Calculated properties

| crystal | symmetry | theory | remark | heat of formation [eV atom⁻¹] |
|---|---|---|---|---|
| MgBeSe<sub>2</sub> | I-42d, tetragonal | DFT (r2SCAN) | - | -1.2 |
| Ba<sub>3</sub>In<sub>2</sub>Bi<sub>2</sub>Sb<sub>2</sub> | Cm, monoclinic | hybrid DFT (HSE06) | doubtful: it includes the strain energy of another functional's geometry | -0.8 |
| CuAs2Se | P3m1 | DFT (r2SCAN) | doubtful: it includes the strain energy of another functional's geometry | -0.1 |
| BaCaLaN<sub>2</sub> | P2/m, monoclinic | rVV10 | doubtful: it includes the strain energy of another functional's geometry | -1.0 |
| Ba<sub>6</sub>PdAg<sub>5</sub> | Cmmm, orthorhombic | DFT-PBEsol | - | -0.2 |
| Cu<sub>2</sub>SiSe<sub>4</sub> | I-42m, tetragonal | hybrid DFT (HSE06) | doubtful: it includes the strain energy of another functional's geometry | -0.2 |
| Sr4AuGa | P4/mmm | PET-MAD-S 1.6 (machine-learned potential) | - | -0.4 |
| Ba3Sr | P-6m2 | hybrid DFT (HSE06) | doubtful: it includes the strain energy of another functional's geometry | 0.0 |
| Ca<sub>4</sub>GeS<sub>5</sub> | I4, tetragonal | PET-OMAD-S (machine-learned potential) | - | -1.8 |
| CaPdSnGe | Cmc2<sub>1</sub>, orthorhombic | DFT (r2SCAN) | - | -0.6 |
| Ta3NbC5 | Cm | DFT-PBEsol | - | -0.1 |
| Ti<sub>6</sub>Nb<sub>3</sub>FeCo<sub>2</sub> | Cmmm, orthorhombic | DFT-PBEsol | - | -0.2 |
| La4CoPd3Ge4N4 | I-42m | PET-OMat-S (machine-learned potential) | - | -0.9 |
| CaPtSi | P2<sub>1</sub>3, cubic | DFT-PBEsol | - | -1.0 |
| FeMnPtPd<sub>2</sub>Ni<sub>3</sub> | Pm, monoclinic | DFT (r2SCAN) | - | -0.1 |
| Ta<sub>2</sub>MoS<sub>5</sub>Se | Cm, monoclinic | rVV10 | - | -1.0 |
| RbAuS2 | P4/mbm | DFT (r2SCAN) | - | -0.7 |
| HfZr2N | Immm | DFT (r2SCAN) | - | -1.0 |
| Zr3CN2 | P-6m2 | DFT-PBEsol | - | -1.5 |
| RbCaCl<sub>3</sub> | P4/mbm, tetragonal | hybrid DFT (HSE06) | - | -2.4 |
| ordered Hf<sub>0.5</sub>Zr<sub>0.5</sub>O<sub>2</sub> | P4/nbm, tetragonal | TM | doubtful: it includes the strain energy of another functional's geometry | -3.6 |
| IrRu<sub>3</sub>O<sub>8</sub> | R-3, rhombohedral | MACE-MPA-0 (machine-learned potential) | - | -1.0 |
| BaSr<sub>2</sub>Au<sub>6</sub> | P6/mmm, hexagonal | DFT-PBEsol | - | -0.7 |
| NbV<sub>2</sub>Ru<sub>6</sub>Zn<sub>3</sub> | Immm, orthorhombic | hybrid DFT (HSE06) | - | -0.4 |